r²SCAN gives SnHgCa in P6$_3$mc, #186 a resistivity at 300 K with current parallel to a of 56 μΩ cm and a c-axis resistivity at 300 K of 120 μΩ cm.